First-principles data

Q: What does r2SCAN+rVV10 give for SrRb₂I₃Br in No. 71?
A: The computed direct band gap with SOC is 3.92 eV.

Task: estimate the r2SCAN result for SnLi₂Rb₂O₄ in No. 12.
Answer: computed direct band gap with SOC 3.63 eV

Task: estimate the r2SCAN+rVV10 result for ZnC₄N₂H₄I₂ in No. 11.
Answer: computed direct band gap with SOC 1.82 eV

Task: estimate the r2SCAN+rVV10 result for PtCs₂I₄ in No. 139.
Answer: computed direct band gap with SOC 1.46 eV

Task: estimate the r2SCAN+rVV10 result for Sn₂RaCl₆ in No. 12.
Answer: computed direct band gap with SOC 3.41 eV

Task: estimate the r2SCAN+rVV10 result for Cs2AuCl in Cmcm.
Answer: computed direct band gap with SOC 0.83 eV

Task: estimate the r2SCAN+rVV10 result for Hf₃Ra₄S₁₀ in No. 139.
Answer: computed direct band gap with SOC 1.21 eV

Q: What does r2SCAN+rVV10 give for PbLiSeI in No. 160?
A: The computed direct band gap with SOC is 1.53 eV.

Q: What does r2SCAN give for Cs2AgNpO6 in I4/mmm (remark: Its Ag is formally divalent, but has no moment here. Opposed spins weren't tried, and may lie lower and have a far wider gap, so this state and its values may be false)?
A: The computed direct band gap with SOC is 0.88 eV.

Task: estimate the r2SCAN+rVV10 result for C₁₅H₁₅I₂NO₄S₂ in No. 2.
Answer: computed direct band gap with SOC 3.01 eV

Q: What does r2SCAN give for InZnTlF₆ in No. 74?
A: The computed direct band gap with SOC is 4.14 eV.

Task: estimate the r2SCAN+rVV10 result for PbGe₂Br₆ in No. 12.
Answer: computed direct band gap with SOC 2.36 eV

Q: What does r2SCAN+rVV10 give for GaNaI₂ in No. 123?
A: The computed direct band gap with SOC is 1.50 eV.